DD-RSH-CAM with spin-orbit coupling predicts that CaTi$_2$SnO$_6$ [Amm2] has a theoretical band gap E$_g$ of 3.83 eV.